## CsAu2AsSe4 (I222)
r2SCAN+SOC results
valence-band spin-splitting energy: 50 meV
valence-band spin-splitting coefficient α: 0.32 eV Å
energy separation of the spin-split conduction bands: 8 meV
conduction-band spin-splitting constant α: 0.13 eV Å

## La3RhSn5 (P-62m, No. 189)
r²SCAN results
CIELAB lightness L*: 76
a*: 2
CIELAB b*: -3
CIELAB chroma C*: 4

## SrLa4In5 (P4/mmm, No. 123)
r²SCAN results
spectral width of the indefinite-permittivity range: 0.00 eV
mean ε2 over 800–2500 nm (interband only, no Drude term): 36

## InIBr2 (P-1, No. 2)
r2SCAN+rVV10 shifted to the HSE06 gap results
direct absorption onset at α = 1 μm⁻¹: 3.26 eV
calculated absorption onset energy minus bandgap: 0.38 eV
direct absorption onset at α = 10 μm⁻¹: 3.64 eV
direct absorption coefficient at 589 nm: 0.00 per μm
theoretical maximum power conversion efficiency of a 0.5 μm thick solar cell from direct absorption: 2.3 %

## V6FeIr (Amm2, No. 38), 193Ir Mössbauer parameters
r²SCAN results
isomeric shift of iridium referred to Ir metal: 2.34 mm/s

## Ni2Ru2Ir (P2_1/m, No. 11)
r²SCAN results
electronic DOS at the Fermi energy: 1.20 per eV per atom

## Y2PtZn2 (C2/m, No. 12)
r²SCAN results
400–700 nm absorption cross section per volume of a sphere in water in the small-particle limit: 25 μm²/μm³
700–1350 nm absorption cross section per volume of a sphere in water in the small-particle limit: 5.5 μm²/μm³

## Cs2UI4F2 (C2/m, No. 12)
r2SCAN+U results
shortest U–F distance: 2.04 angstrom
shortest U–I distance: 3.11 angstrom
shortest Cs–I distance: 3.93 angstrom

## CaLaMg14 (P-6m2, No. 187)
r²SCAN results
formation energy per atom: 0.0 eV atom⁻¹

## MgHf8 (I4/mmm, No. 139)
r²SCAN results
CIELAB lightness L*: 79
a*: 3
CIELAB b*: 3
CIELAB chroma C*: 4

## Rb2LiAlCl6 (Fm-3m, No. 225)
r2SCAN+rVV10 results
highest ν_NQR(Cl): 11.6 MHz

## Bi5S8 (F-43m, No. 216)
r2SCAN+rVV10 results
net spin magnetisation including spin-orbit coupling: 0.94 μB per formula unit

## CsBePaSe4 (P2_1/m, No. 11)
r2SCAN+rVV10 results
mean atoms-in-molecules (AIM) basin volume for Cs: 37.6 Å³
mean atoms-in-molecules (AIM) basin volume for Be: 2.3 Å³
mean atoms-in-molecules (AIM) basin volume for Pa: 20.0 Å³
mean atoms-in-molecules (AIM) basin volume for Se: 33.4 Å³

## Ba3Lu2O5Te (P4/mmm, No. 123)
r²SCAN results
average net Bader charge per Ba atom: 1.49 e
average net Bader charge per Lu atom: 2.10 e
average net Bader charge per O atom: -1.45 e
average net Bader charge per Te atom: -1.40 e

## Ti3Nb2Ge4 (Pnma, No. 62)
r²SCAN results
titanium 3d occupation number per atom: 3.0
centroid of the occupied Ti 3d PDOS (EF = 0): -1.98 eV
niobium 4d occupation number per atom: 4.3
centroid of the occupied Nb 4d PDOS (EF = 0): -2.45 eV
germanium 4s occupation number per atom: 1.3
centroid of the occupied Ge 4s PDOS (EF = 0): -9.53 eV

## LaAgAl3 (Cmcm, No. 63)
r²SCAN results
K0: 81 GPa

## CaBiVO5 (P-1, No. 2)
r²SCAN results
electron effective mass along a direction 11° from [001]: 1.4 m_e
me* (19° from [1−10]): 7.0 m_e
me* (20° from [11−1]): 21 m_e

## Y6PtS4 (Cmcm)
HSE results
calculated band gap: 0.0 eV

## K6IBr5 (C2/m)
r2SCAN+rVV10 results
ΔE(VB1–VB2): 0.00 eV

## BaPt3In4 (P4/mmm, No. 123)
r²SCAN results
K0: 90 GPa

## MgNb3Se6 (P6322)
r²SCAN results
shortest Nb–Se distance: 2.60 angstrom
shortest Mg–Se distance: 2.67 angstrom

## CuGaTe2 (R3m, No. 160)
r2SCAN+rVV10 results
400–700 nm absorption cross section per volume of a sphere in water in the small-particle limit: 6.9 μm²/μm³
700–1350 nm absorption cross section per volume of a sphere in water in the small-particle limit: 4.2 μm²/μm³

## BaAuScSe2S (Cmcm, No. 63)
r²SCAN results
average net Bader charge per Ba atom: 1.46 e
average net Bader charge per Au atom: -0.12 e
average net Bader charge per Sc atom: 1.84 e
average net Bader charge per Se atom: -1.06 e
average net Bader charge per S atom: -1.06 e

## CaPdAl (Pbcm, No. 57)
r²SCAN results
ε1 at 633 nm: -6.3
absorptive part ε2 of the complex permittivity for 633 nm light: 14